First-principles data

MACE-MPA-0 (machine-learned potential) gives a neutral Ta interstitial in TiHfTaSe6 [P3m1] (36-atom cell, from the pure elements) (remark: doubtful: it includes the strain energy of another functional's geometry) a ΔE_f of -0.93 eV.
PBEsol+D3 predicts that a neutral Sn vacancy (site 1 of 3) in CdSnO2 [P1] (24-atom cell, from the pure elements) has a ΔE_f of 5.90 eV.
PBEsol predicts that a neutral Pt vacancy (site 1 of 2) in MnRhPt6 [I4/mmm] (32-atom cell, from the pure elements) has a ΔE_f of 1.53 eV.
SevenNet-0 (machine-learned potential) gives a neutral Ga vacancy (3-fold site) in Sr6Ga5N [R-3c, No. 167] (24-atom simulation cell, with respect to the elemental phases) a ΔE_f of 1.08 eV.
r2SCAN+D3(BJ) gives a neutral Cd interstitial in cadmium oxide (CdO) [P63mc, No. 186] (oxygen-rich, 32 atoms/cell) (remark: doubtful: it includes the strain energy of another functional's geometry) a ΔE_f of 4.06 eV.
HSE06 gives a neutral Sr-on-Ba antisite in BaSrZnAs2 [Cmc21] (30-atom cell, from the pure elements) (remark: doubtful: it includes the strain energy of another functional's geometry) a ΔE_f of 0.17 eV.
WC predicts that a neutral Pt-on-Mg antisite (4-fold site) in Mg6RhPt [C2/m] (32-atom cell, from the pure elements) (remark: doubtful: it includes the strain energy of another functional's geometry) has a ΔE_f of -0.47 eV.
r²SCAN gives a neutral Sb vacancy (4-fold site) in LaCuPdSb2 [P4/nmm] (40-atom cell, from the pure elements) a ΔE_f of 0.56 eV.